With DFT-r2SCAN, we obtain for a Cr substitutional on vanadium (site 1 of 4) in ZrTi3V8 [#156] (substitution level 1/24) an energy of substitution of -0.10 eV.

Calculations on neutral antisite Pd on the Cd sublattice in CaPdCd [#62] (24-atom host supercell, chemical potentials taken from the elemental phases) with r2SCAN+D3(BJ) yield an energy of formation of 0.09 eV.

With DFT-r2SCAN, we obtain for the (001) surface of Pb5SSe4 [I4/m] (12.1 Å film) a mean nearest-neighbour distance of 2.811 Å, a slab thickness between the outermost nuclei of 9.151 Å and a min. internuclear distance of 2.702 Å.

With DFT-HSE06, we obtain for a (101) slab of Sc2Pt2In [#127] (thickness t = 12.1 Å) a workfunction of 3.48 eV.